gas-phase proton-transfer reaction MoOClI₃ + HI → MoOI₄ + HCl by r²SCAN-D4//ωB97X-D3(BJ) (remark: the same calculation in ωB97M-V missed its lab check on transition metals' reaction enthalpies) -> reaction enthalpy at 298 K 4.4 kJ/mol
the gas-phase reaction HfCpCl3 + Si(NH2)(OSiH3)3 → Hf(NHSi(OSiH3)3)CpCl2 + HCl, second reactant: a molecular model of an amino group on oxide; surface modeled: silicon oxynitride by PBE0-D3(BJ)//ωB97X-D3(BJ) (remark: not checked against measurements; the new group bends back onto the metal, which a surface may not allow) -> reaction enthalpy at 298 K 49.5 kJ/mol
gas-phase proton-transfer reaction SiHI₂OH + H₂O → SiI₂(OH)₂ + H₂ by r²SCAN-D4//ωB97X-D3(BJ) -> reaction enthalpy at 298 K -103.5 kJ/mol
the gas-phase abstraction TaH3Cp2 + Cl → TaH2Cp2 + HCl by PBE0-D3(BJ)//ωB97X-D3(BJ) (remark: the same calculation in ωB97M-V missed its lab check on transition metals' reaction enthalpies; strong spin-orbit coupling is left out) -> reaction enthalpy at 298 K -167.5 kJ/mol
the gas-phase ligand exchange RhCl(CO)2 + SiF4 → RhF(CO)2 + SiClF3 by CCSD(T)//ωB97X-D3(BJ) (remark: not checked against measurements) -> reaction enthalpy at 298 K 129.0 kJ/mol
the gas-phase protolysis MoF5 + CH3OH → Mo(CH3O)F4 + HF by r²SCAN-D4//ωB97X-D3(BJ) (remark: the same calculation in ωB97M-V missed its lab check on transition metals' reaction enthalpies) -> reaction enthalpy at 298 K -27.5 kJ/mol
the gas-phase ligand exchange AlF3 + In(CH3)3 → Al(CH3)F2 + In(CH3)2F by r²SCAN-D4//ωB97X-D3(BJ) (remark: not checked against measurements) -> reaction enthalpy at 298 K 37.8 kJ/mol
gas-phase abstraction Ru(cymene)(chd) + CH3 → Ru(cyclo[CH2CHCHCHCHCH])(cymene) + CH4, chd: 1,3-cyclohexadiene, cymene: p-cymene by ωB97M-V//ωB97X-D3(BJ) (remark: this method missed its lab check on transition metals' reaction enthalpies) -> reaction enthalpy at 298 K -83.6 kJ/mol, Gibbs energy of reaction at 100 °C and 1 bar -86.0 kJ/mol, Gibbs energy of reaction at 200 °C and 1 bar -86.3 kJ/mol, Gibbs energy of reaction at 300 °C and 1 bar -86.4 kJ/mol, Gibbs energy of reaction at 400 °C and 1 bar -86.5 kJ/mol